Relaxed structures from a DFT study of a Ga vacancy near the interface of HfO2 on GaN(0001)

They can include metastable forms and reference structures, such as a clean host or a free molecule. Learned potentials proposed many of the starting structures, and made any amorphous part.

A periodic cell (Ga149H8Hf72N150O146, charge +2, net moment 1 μB), relaxed in HSE06:
525
Lattice="11.037 11.47 0 -11.92 11.47 0 0.3635 -0.1144 23.3649" pbc="T T T"
N -2.549 2.612 0.048
N 2.573 4.014 0.127
N -0.536 4.744 0.145
N -6.599 6.402 0.142
N 4.884 6.41 0.111
N -1.217 7.881 0.095
N -10.492 10.269 0.12
N 1.004 10.272 0.111
N -5.199 11.907 0.085
N 6.282 11.9 0.084
N -2.982 14.078 0.084
N -6.149 14.88 0.09
N 5.344 14.863 0.056
N 2.122 15.458 0.12
N -1.662 19.355 0.082
N 0.571 1.611 0.158
N 1.854 7.067 0.238
N -4.48 8.648 0.214
N 7.012 8.647 0.211
N -7.32 9.356 0.226
N 4.175 9.359 0.21
N 0.142 13.085 0.17
N -0.94 16.2 0.15
N 1.389 18.503 0.158
N -3.479 5.656 0.269
N -2.147 10.942 0.327
N 9.336 10.942 0.318
N -8.271 12.472 0.318
N -3.905 17.114 0.269
N 3.232 12.464 0.373
Ga 4.374 4.594 0.737
Ga 0.548 8.459 0.734
Ga -2.655 9.088 0.718
Ga 3.929 16.047 0.725
Ga 0.111 19.912 0.71
Ga -3.089 20.563 0.718
Ga -0.77 2.925 0.786
Ga -3.924 3.801 0.774
Ga 1.235 5.278 0.811
Ga -1.659 6.126 0.836
Ga 5.847 10.091 0.846
Ga -8.689 10.614 0.763
Ga 2.807 10.611 0.769
Ga -3.437 12.322 0.803
Ga 8.046 12.328 0.786
Ga -1.191 14.388 0.82
Ga -4.38 15.269 0.789
Ga 0.819 16.736 0.819
Ga -2.081 17.591 0.824
Ga 3.588 7.645 0.937
Ga -5.636 10.094 0.855
Ga -6.538 13.118 0.853
Ga 4.958 13.108 0.871
Ga -9.685 13.698 0.887
Ga 1.811 13.682 0.91
Ga -5.279 18.339 0.946
Ga 3.099 19.084 0.919
Ga -4.849 6.871 0.96
Ga -11.816 11.412 0.982
Ga -0.332 11.411 0.972
N 4.44 4.583 2.726
N 0.502 8.405 2.722
N -2.603 9.141 2.719
N 4.004 16.042 2.723
N 0.073 19.868 2.71
N -3.031 20.612 2.719
N -0.809 3.002 2.772
N -3.906 3.816 2.751
N 1.342 5.315 2.768
N -1.713 6.106 2.785
N 3.583 7.628 2.85
N -5.658 9.982 2.802
N 5.831 9.979 2.797
N -8.749 10.678 2.754
N 2.733 10.67 2.76
N -3.457 12.236 2.761
N 8.028 12.235 2.751
N -6.551 13.017 2.789
N 4.941 13.013 2.804
N -9.655 13.732 2.822
N 1.829 13.726 2.842
N -1.245 14.473 2.788
N -4.348 15.287 2.759
N 0.917 16.787 2.774
N -2.14 17.575 2.778
N -5.252 18.329 2.846
N 3.132 19.095 2.836
N -4.818 6.86 2.859
N -0.376 11.423 2.873
N -0.816 22.895 2.879
Ga -2.579 2.536 3.411
Ga 2.691 4.062 3.401
Ga -0.411 4.796 3.409
Ga -3.467 5.587 3.436
Ga 4.896 6.333 3.432
Ga 1.784 7.105 3.388
Ga -1.269 7.898 3.383
Ga -4.351 8.671 3.415
Ga 7.138 8.67 3.407
Ga -7.426 9.426 3.409
Ga 4.064 9.43 3.41
Ga -10.499 10.148 3.422
Ga 0.981 10.152 3.423
Ga -2.169 10.913 3.409
Ga 9.312 10.918 3.411
Ga 6.275 11.746 3.43
Ga -5.218 11.752 3.43
Ga 3.173 12.449 3.413
Ga -8.315 12.457 3.41
Ga -3.02 14.008 3.414
Ga -6.13 14.808 3.395
Ga 5.357 14.803 3.403
Ga 2.257 15.526 3.411
Ga -0.836 16.27 3.412
Ga -3.897 17.058 3.428
Ga 4.444 17.802 3.436
Ga 1.35 18.576 3.409
Ga -1.693 19.369 3.382
Ga 0.499 1.757 3.461
Ga 0.062 13.219 3.466
N -1.284 7.877 5.348
N 0.496 1.758 5.407
N 2.704 4.056 5.362
N -0.407 4.803 5.374
N -3.477 5.58 5.388
N 4.915 6.343 5.372
N 1.789 7.097 5.351
N -4.356 8.643 5.373
N 7.14 8.642 5.366
N -7.437 9.4 5.366
N 4.053 9.396 5.362
N 0.955 10.157 5.376
N -2.155 10.917 5.366
N 9.327 10.923 5.368
N -5.227 11.711 5.374
N 6.264 11.696 5.376
N 3.166 12.44 5.369
N -8.32 12.459 5.365
N 0.058 13.221 5.407
N -3.024 13.992 5.378
N 8.451 13.984 5.38
N -6.124 14.78 5.354
N 5.363 14.762 5.362
N 2.267 15.516 5.371
N -0.825 16.276 5.375
N -3.906 17.053 5.38
N 4.466 17.81 5.381
N 1.371 18.569 5.371
N -1.699 19.35 5.354
N 0.511 21.625 5.38
Ga 3.566 7.611 5.941
Ga 2.272 2.264 5.991
Ga -0.83 3.029 6.04
Ga 4.467 4.571 5.996
Ga 1.359 5.307 5.989
Ga -1.71 6.097 6.01
Ga -4.805 6.862 6.012
Ga 6.683 6.865 5.995
Ga 0.469 8.381 5.986
Ga -2.597 9.143 6.025
Ga 8.901 9.147 6.019
Ga -5.676 9.919 5.999
Ga 5.816 9.908 5.998
Ga -8.759 10.671 5.997
Ga 2.726 10.654 5.998
Ga -0.387 11.426 5.997
Ga 11.094 11.431 6.001
Ga -3.46 12.199 6.008
Ga 8.02 12.194 6.024
Ga -6.552 12.986 5.982
Ga 4.935 12.962 5.984
Ga 1.84 13.718 5.989
Ga -1.26 14.501 6.029
Ga -4.354 15.265 5.996
Ga 7.13 15.261 6.008
Ga 4.034 16.027 5.997
Ga 0.939 16.785 6.008
Ga -2.134 17.566 5.998
Ga 3.14 19.088 5.997
Ga 0.058 19.846 6.015
N 2.277 2.263 7.945
N 3.529 7.582 7.889
N 0.442 8.38 7.938
N -5.683 9.909 7.95
N -8.764 10.667 7.947
N 4.947 12.919 7.933
N -6.542 12.981 7.93
N 1.851 13.691 7.941
N 4.047 16.011 7.94
N -0.828 3.023 8.02
N 4.469 4.593 7.954
N 1.353 5.291 7.958
N -1.72 6.089 7.976
N -4.81 6.858 7.978
N 6.671 6.864 7.96
N -2.601 9.141 7.986
N 8.909 9.15 7.98
N 5.803 9.873 7.956
N 2.733 10.61 7.958
N -0.382 11.428 7.954
N 11.093 11.44 7.962
N -3.456 12.176 7.962
N 8.016 12.162 7.987
N -1.249 14.493 8.003
N 7.137 15.244 7.967
N -4.354 15.252 7.954
N 0.948 16.768 7.978
N -2.137 17.553 7.961
N 3.14 19.074 7.961
N 0.058 19.837 7.977
Ga 1.764 7.101 8.481
Ga 4.049 9.303 8.544
Ga 3.183 12.403 8.545
Ga -8.303 12.457 8.54
Ga 5.358 14.709 8.538
Ga -3.915 17.049 8.549
Ga 0.525 1.738 8.599
Ga 2.717 4.043 8.566
Ga -0.414 4.829 8.638
Ga -3.486 5.576 8.593
Ga 4.877 6.392 8.555
Ga 7.151 8.643 8.619
Ga -4.368 8.652 8.633
Ga -7.438 9.391 8.584
Ga 0.94 10.151 8.552
Ga -2.13 10.91 8.635
Ga 6.252 11.638 8.613
Ga -5.236 11.685 8.579
Ga 0.091 13.193 8.589
Ga 8.435 13.94 8.602
Ga -3.034 13.956 8.566
Ga -6.146 14.771 8.562
Ga 2.293 15.475 8.55
Ga -0.821 16.291 8.625
Ga 4.46 17.796 8.594
Ga 1.384 18.559 8.596
Ga -1.713 19.332 8.624
Ga 0.5 21.64 8.568
Ga -1.306 7.863 8.653
Ga 9.358 10.919 8.667
O 1.489 7.052 10.341
N 2.727 4.054 10.521
N 4.802 6.64 10.549
N 4.116 9.027 10.522
N -7.452 9.384 10.537
N 0.96 10.13 10.492
N -5.235 11.685 10.528
N 3.213 12.308 10.473
N -8.275 12.459 10.468
N -3.042 13.932 10.536
N 5.357 14.658 10.466
N -6.193 14.833 10.503
N 2.335 15.421 10.494
N -3.935 17.035 10.494
N 0.496 21.647 10.514
N 0.554 1.754 10.579
N -3.517 5.558 10.552
N -1.334 7.859 10.63
N 7.193 8.65 10.573
N -4.388 8.664 10.59
N -2.098 10.914 10.604
N 6.254 11.564 10.587
N 0.127 13.189 10.566
N 8.426 13.9 10.585
N -0.806 16.284 10.635
N 4.429 17.777 10.565
N 1.365 18.532 10.583
N -1.709 19.315 10.577
N -0.428 4.836 10.653
N 9.389 10.931 10.651
Ga -4.391 15.241 10.998
Ga 7.085 15.215 11.048
Ga 2.36 2.24 11.125
Ga -0.829 3.007 11.064
Ga 1.405 5.319 11.088
Ga -4.829 6.87 11.134
Ga 6.728 6.891 11.108
N 4.056 7.723 11.149
Ga 0.433 8.415 11.105
Ga 2.744 10.516 11.122
Ga -8.762 10.687 11.078
Ga -6.531 13.003 11.145
Ga 1.948 13.63 11.114
Ga -1.252 14.46 11.055
Ga 4.087 15.946 11.136
Ga 1.041 16.684 11.123
Ga 0.045 19.874 11.087
Ga -0.325 11.406 11.247
Ga -3.483 12.12 11.161
Ga 4.948 12.883 11.15
Ga 3.123 19.091 11.176
Ga 4.407 4.647 11.276
Ga -1.815 6.1 11.34
Ga -2.631 9.15 11.346
Ga 8.938 9.13 11.34
Ga 5.81 9.796 11.285
Ga -5.726 9.939 11.258
Ga 11.157 11.443 11.288
Ga 7.986 12.096 11.259
Ga -2.197 17.557 11.26
O 2.11 5.692 12.727
O -0.892 2.834 12.935
O 6.565 6.756 12.933
O 0.787 8.588 12.949
H 8.928 9.187 12.892
H -2.651 9.251 12.902
O -8.883 10.827 12.9
O 2.588 10.897 12.894
O 4.911 12.708 12.944
O -1.343 14.235 12.908
O -4.43 15.075 12.853
O 7.069 15.141 12.91
O 1.631 16.673 12.947
O -5.049 6.847 12.984
O -6.485 12.733 12.953
O -9.419 13.486 12.999
O 2.079 13.768 13.014
O 4.388 15.674 12.973
O -2.609 17.673 13.038
O 0.168 20.016 12.974
O 5.439 9.509 13.067
O -5.861 9.895 13.121
O -0.067 11.524 13.111
O -3.616 12.048 13.095
O -7.202 15.716 13.079
O 2.938 19.279 13.063
O -2.203 6.23 13.156
O -11.517 11.551 13.176
O 7.859 12.12 13.248
Hf -3.124 13.893 13.878
Hf 8.408 14.003 13.936
Hf 1.092 18.443 13.873
Hf 0.706 2.045 14.007
Hf 1.321 6.937 13.969
Hf 0.253 13.39 13.965
Hf -5.413 16.473 14.027
Hf -4.998 5.079 14.099
Hf -6.333 8.001 14.145
Hf -7.974 12.279 14.06
Hf 3.481 12.316 14.152
Hf 5.663 8.034 14.325
Hf -10.307 10.106 14.256
Hf 1.27 10.202 14.384
Hf 2.937 15.807 14.368
O 4.761 6.211 14.576
Hf -4.6 11.029 14.634
O 4.278 17.489 14.621
O -0.101 5.885 14.745
O -0.499 17.407 14.687
O 1.597 3.707 14.756
Hf 3.682 4.451 14.896
O -4.673 8.969 14.961
O 7.219 9.148 14.963
Hf 7.143 11.277 15.037
O -3.153 15.6 14.982
Hf -2.507 17.652 14.97
O -2.764 4.164 15.105
Hf -2.086 6.111 15.098
O 1.387 12.257 15.153
O 1.026 14.865 15.194
O 3.103 10.559 15.261
O -8.656 10.686 15.316
O -1.517 13.34 15.335
O -1.078 1.968 15.362
O 2.44 6.044 15.445
O 1.968 17.351 15.428
O 1.022 19.707 15.445
O 1.541 8.342 15.472
O -6.356 11.775 15.516
O -4.205 13.187 15.522
O -8.015 13.785 15.549
O 3.506 14.009 15.485
O -4.583 17.784 15.489
O -4.071 6.401 15.646
O 5.184 11.994 15.552
O -10.524 12.531 15.595
O 7.405 13.249 15.716
O -6.218 15.525 15.653
O -0.198 10.123 15.776
O 5.555 15.586 15.801
O -0.553 21.593 15.794
O -2.958 10.672 15.873
O -7.257 8.422 16.018
O 4.479 8.535 16.073
O 8.806 10.895 16.076
O -2.163 19.386 16.185
Hf 0.809 4.821 16.315
Hf 0.235 16.391 16.334
O -1.793 7.829 16.352
Hf -1.252 11.631 16.642
Hf -3.71 8.754 16.671
Hf 10.725 11.808 16.718
Hf -5.993 13.628 16.716
Hf 8.122 9.01 16.763
Hf -7.334 10.368 16.845
Hf 5.495 13.772 16.767
Hf -2.648 14.593 16.846
O -2.039 16.712 16.809
O -1.313 4.949 16.873
Hf 3.106 7.322 16.898
Hf 4.311 10.545 16.855
Hf -2.174 3.028 16.978
O 2.733 4.248 17
O 6.422 10.327 17.031
Hf 2.53 18.599 16.978
O -5.257 10.134 17.118
Hf 2.042 13.667 17.073
O 4.688 5.932 17.243
Hf 0.023 8.596 17.212
Hf -9.432 13.595 17.18
Hf -0.391 20.049 17.166
O 0.397 3.142 17.3
O 4.156 17.319 17.293
Hf -4.858 5.497 17.432
O -4.507 15.002 17.444
O 1.943 15.787 17.387
Hf -5.236 17.029 17.434
O 0.647 6.497 17.468
O 0.335 12.71 17.517
O 0.271 18.053 17.494
O -0.638 15.118 17.635
O 7.047 14.94 17.663
O 7.07 7.583 17.849
O -8.285 11.958 17.803
O 3.074 11.996 17.756
O 2.038 8.903 17.867
O 1.645 20.374 17.852
O -4.744 7.534 17.969
O -2.185 12.93 17.983
O 1.107 0.914 18.121
O 9.533 12.915 18.08
O 3.959 14.312 18.148
O -0.87 10.24 18.156
O -7.5 14.254 18.192
O -1.233 21.643 18.178
O 5.587 12.328 18.312
O -5.719 12.391 18.347
O -3.02 5.98 18.646
O -3.284 9.513 18.67
O 8.242 9.643 18.732
Hf 3.793 4.765 18.767
Hf -1.076 5.813 18.765
O -7.034 9.824 18.841
O 4.511 9.775 18.763
Hf 3.341 16.224 18.824
Hf -1.605 17.042 18.835
O 3.059 6.738 18.937
O -3.572 17.231 18.852
O -0.749 7.791 19.13
Hf -5.075 10.547 19.137
O 2.617 18.192 19.052
O -1.589 19.081 19.096
Hf 0.135 2.318 19.249
Hf 6.418 10.589 19.185
Hf -0.457 13.722 19.19
O -6.113 16.359 19.228
O 2.093 3.274 19.319
O 1.608 14.176 19.339
O 5.398 16.369 19.261
O -1.266 3.853 19.407
Hf -8.602 8.914 19.733
Hf 2.907 8.903 19.69
Hf -7.506 12.567 19.676
Hf 3.868 12.597 19.665
O -1.903 15.182 19.669
Hf -3.936 19.088 19.736
Hf -3.681 7.601 19.776
Hf -1.809 10.428 19.941
Hf 9.726 10.549 19.939
O 2.43 10.724 20.342
O -0.485 12.001 20.286
O 6.502 8.929 20.435
O -3.503 11.612 20.426
O 7.92 11.685 20.405
O -0.131 0.665 20.474
O -5.056 8.951 20.502
O -9 10.683 20.496
O -6.126 11.515 20.746
O 5.304 11.524 20.736
O -6.335 13.961 20.736
O 5.144 13.963 20.683
O 0.934 16.568 20.78
O 0.923 19.326 20.833
O 3.892 4.765 20.95
O -1.444 5.955 20.945
O 1.488 7.989 20.941
O -2.392 8.664 20.949
O 4.097 7.917 21.048
O 3.464 16.155 20.965
O -2.824 20.281 21.011
O 1.317 5.317 21.088
O -7.478 7.893 21.127
O -9.065 13.047 21.127
Hf -5.766 15.886 21.141
O -1.857 17.384 21.051
O -0.65 21.337 21.132
O -4.621 6.453 21.209
O 7.534 14.934 21.206
Hf 5.694 15.869 21.164
O -4.997 17.94 21.184
O 0.184 2.975 21.261
Hf -0.538 7.825 21.295
O -0.306 9.856 21.262
O 2.526 12.96 21.332
O -0.305 14.305 21.291
O -3.994 14.898 21.281
Hf -1.063 19.308 21.285
Hf 2.149 3.486 21.444
Hf -4.753 12.805 21.499
Hf 6.685 12.826 21.508
Hf 1.633 14.791 21.464
Hf 2.199 17.891 21.468
Hf -1.477 4.013 21.589
Hf 2.728 6.522 21.601
Hf -10.448 11.429 21.619
Hf 1.038 11.385 21.589
Hf -1.944 15.413 21.696
Hf -5.734 8.042 22.125
Hf 5.828 8.038 22.063
H -3.237 5.781 22.648
H -3.659 17.238 22.646
H -1.687 10.843 22.682
H 9.791 10.849 22.673
H -7.928 12.455 22.668
H 3.539 12.459 22.723
